{"formula": "gas-phase ligand-exchange reaction PtCl2(CO)2 + GeH4 → PtHCl(CO)2 + GeH3Cl", "xc": "r2SCAN-D4//ωB97X-D3(BJ)", "remark": "not checked against measurements", "transition-state enthalpy at 298 K (relative to the separated reactants, singlet path, step 2 of 2) [kJ/mol]": 94.8}
{"formula": "the gas-phase ligand exchange TaCl5 + Ga(CH3)3 → Ta(CH3)Cl4 + Ga(CH3)2Cl", "xc": "ωB97M-V//ωB97X-D3(BJ)", "remark": "not checked against measurements", "transition-state enthalpy at 298 K (relative to the separated reactants, singlet path, step 1 of 2) [kJ/mol]": -21.3}
{"formula": "gas-phase ligand-exchange reaction RhCl(CO)2 + GeH4 → RhH(CO)2 + GeH3Cl", "xc": "PW6B95-D3(BJ)//ωB97X-D3(BJ)", "remark": "not checked against measurements", "transition-state enthalpy at 298 K (relative to the separated reactants, singlet path, step 1 of 2) [kJ/mol]": -68.4}
{"formula": "gas-phase reaction Mo(N(CH3)2)4 + cyclo[OSiH2OSiH2] → Mo(OSiH2OSiH2N(CH3)2)(N(CH3)2)3", "case": "second reactant: a molecular model of a siloxane ring of two Si; surface modeled: silica", "xc": "r2SCAN-D4//ωB97X-D3(BJ)", "remark": "not checked against measurements; part of the path wasn't followed, so the barrier may be higher", "transition-state enthalpy at 298 K (relative to the separated reactants, singlet path, step 2 of 2) [kJ/mol]": -60.7}
{"formula": "gas-phase ligand exchange Ni(CH2CHCH2)Cp + Al(C2H5)3 → Ni(C2H5)Cp + Al(CH2CHCH2)(C2H5)2", "xc": "r2SCAN-D4//ωB97X-D3(BJ)", "remark": "not checked against measurements; spin-contaminated", "transition-state enthalpy at 298 K (relative to the separated reactants, singlet path, step 1 of 2) [kJ/mol]": 35.7}
{"formula": "the gas-phase ligand exchange Si(CH3)3(N(CH3)2) + SiCl(CH3)3 → SiCl(CH3)2(N(CH3)2) + Si(CH3)4", "xc": "PW6B95-D3(BJ)//ωB97X-D3(BJ)", "remark": "not checked against measurements", "transition-state enthalpy at 298 K (relative to the separated reactants, singlet path, step 2 of 2) [kJ/mol]": 197.7}
{"formula": "the gas-phase ligand exchange Co(CH2CHCH2)(CO)3 + TiCl4 → CoCl(CO)3 + Ti(CH2CHCH2)Cl3", "xc": "PBE0-D3(BJ)//ωB97X-D3(BJ)", "remark": "not checked against measurements", "transition-state enthalpy at 298 K (relative to the separated reactants, triplet path, step 1 of 2) [kJ/mol]": 88.9}
{"formula": "the gas-phase silylation Ni(dmap)2 + Si2H6 → Ni(SiH3)(dmap) + SiH3OCH(CH2N(CH3)2)(CH3)", "case": "dmap: 1-dimethylamino-2-propoxide", "xc": "ωB97M-V//ωB97X-D3(BJ)", "remark": "not checked against measurements; the saddle lies below the separated products; part of the path wasn't followed, so the barrier may be higher", "transition-state enthalpy at 298 K (relative to the separated reactants, triplet path) [kJ/mol]": 17.8}
{"formula": "the gas-phase ligand exchange V(N(CH3)2)4 + AlH3 → VH(N(CH3)2)3 + AlH2(N(CH3)2)", "xc": "PW6B95-D3(BJ)//ωB97X-D3(BJ)", "remark": "not checked against measurements", "transition-state enthalpy at 298 K (relative to the separated reactants, doublet path, step 1 of 2) [kJ/mol]": -21.2}